Calculated properties

compound & space group & system & method & workfunction [eV] \\
\hline
SrAu4ZnIn & I-4m2 & (100) surface, 10.6 Å film & LDA & 4.8 \\
MgYAuAg & F-43m & (110) surface plane, film 4.9 angstroms in thickness & HSE06 & 3.2 \\